DFT results

1. tetragonal NiAuMg2 (space group P4/mmm, no. 123): HSE06 hybrid DFT density of states within about 0.2 eV of the Fermi level 0.369 states/eV per atom, mean Fermi velocity 8.715 10⁵ m/s
2. tetragonal Ru2TaZr (space group P4/mmm, no. 123): DFT-LDA density of states within about 0.2 eV of the Fermi level 0.839 states/eV per atom
3. Ti3Al5 (space group Fmm2): HSEsol density of states within about 0.2 eV of the Fermi level 0.624 states/eV per atom
4. orthorhombic AlZnCuTi (space group Pmmm, no. 47), lattice parameters set to TiAuZnAl values: DFT (PBEsol) density of states within about 0.2 eV of the Fermi level 0.755 states/eV per atom, mean Fermi velocity 3.465 10⁵ m/s
5. orthorhombic Co2V (space group Immm, no. 71): PBEsol+SOC density of states within about 0.2 eV of the Fermi level 1.430 states/eV per atom, largest spin moment on one atom 0.772 μB, largest orbital moment on one atom, in size 0.038 μB
6. rhombohedral Al3B2NP4 (space group R3m, no. 160): DFT (PBEsol) density of states within about 0.2 eV of the Fermi level 0.086 states/eV per atom
7. monoclinic Sn2TiSe6 (space group C2/m, no. 12), -3% (001) biaxial strain, out-of-plane dimension fixed: r2SCAN+rVV10 density of states within about 0.2 eV of the Fermi level 0.163 states/eV per atom
8. orthorhombic NbTaAsP (space group Imm2, no. 44): r2SCAN-L density of states within about 0.2 eV of the Fermi level 0.142 states/eV per atom
9. orthorhombic CuAu3 (space group Cmmm, no. 65): DFT-LDA density of states within about 0.2 eV of the Fermi level 0.276 states/eV per atom, mean Fermi velocity 12.40 10⁵ m/s
10. tetragonal Cu2Ni (space group I4/mmm, no. 139), lattice parameters set to NiAu2 values: HSEsol density of states within about 0.2 eV of the Fermi level 0.374 states/eV per atom, mean Fermi velocity 6.701 10⁵ m/s
11. tetragonal Al2Ru3Ta (space group P4/mmm, no. 123), lattice parameters set to TaRu3In2 values: r2SCAN meta-GGA density of states within about 0.2 eV of the Fermi level 0.402 states/eV per atom
12. tetragonal copper monoxide (CuO) (space group P4_2/mmc, no. 131), lattice parameters set to AgO values: r2SCAN meta-GGA density of states within about 0.2 eV of the Fermi level 0.614 states/eV per atom, mean Fermi velocity 2.777 10⁵ m/s
13. orthorhombic Pt2Nb (space group Immm, no. 71), (001) in-plane biaxial strain of +0.8%: HSE06 hybrid DFT density of states within about 0.2 eV of the Fermi level 0.434 states/eV per atom, mean Fermi velocity 7.680 10⁵ m/s, energy relative to the unstrained cell 3.143 meV/atom, mean in-plane stress, positive in tension 3.942 GPa
14. MgCu2Sn (space group P4/mmm): WC density of states within about 0.2 eV of the Fermi level 0.305 states/eV per atom
15. Nb7Au (space group P4/mmm), at 16 GPa: r2SCAN+SOC density of states within about 0.2 eV of the Fermi level 0.800 states/eV per atom
16. tetragonal RuCaBa2S6 (space group I4/m, no. 87): DFT (PBEsol) density of states within about 0.2 eV of the Fermi level 0.471 states/eV per atom, shear modulus (Hill average) 23.02 GPa, Young's modulus (Hill average) 61.85 GPa, elastic constant C11 127.8 GPa, elastic constant C12 64.63 GPa, elastic constant C13 26.38 GPa
17. tetragonal Pt2PdCoN (space group P4/mmm, no. 123), lattice parameters set to CoPdNi2N values: DFT-LDA density of states within about 0.2 eV of the Fermi level 1.126 states/eV per atom, spin polarisation near the Fermi level -36.74 %, largest spin moment on one atom 0.937 μB
18. monoclinic NbMoVS6 (space group Cm, no. 8): r2SCAN meta-GGA density of states within about 0.2 eV of the Fermi level 0.354 states/eV per atom
19. CsCl-type InRh (space group Pm-3m, no. 221), -3% (001) biaxial strain, out-of-plane dimension fixed: HSE03 density of states within about 0.2 eV of the Fermi level 0.326 states/eV per atom, mean Fermi velocity 6.489 10⁵ m/s, energy relative to the unstrained cell 32.35 meV/atom, mean in-plane stress, positive in tension -11.62 GPa
20. tetragonal NiTi2 (space group I4/mmm, no. 139), lattice parameters set to Ti2Pd values: MVS density of states within about 0.2 eV of the Fermi level 0.827 states/eV per atom, mean Fermi velocity 3.275 10⁵ m/s
21. cubic AgPtW6 (space group Pm-3, no. 200): HSE06 hybrid DFT density of states within about 0.2 eV of the Fermi level 0.667 states/eV per atom
22. cubic Ga7Cu (space group Fm-3m, no. 225), lattice parameters set to AgGa7 values: r2SCAN meta-GGA density of states within about 0.2 eV of the Fermi level 0.319 states/eV per atom
23. SnGe5C2 (space group R3m): HSE06 hybrid DFT density of states within about 0.2 eV of the Fermi level 0.057 states/eV per atom
24. trigonal TaAl2C3 (space group P-3m1, no. 164): r2SCAN meta-GGA density of states within about 0.2 eV of the Fermi level 0.278 states/eV per atom, shear modulus (Hill average) 118.3 GPa, Young's modulus (Hill average) 303.5 GPa, elastic constant C11 435.9 GPa, elastic constant C12 140.2 GPa, elastic constant C13 131.6 GPa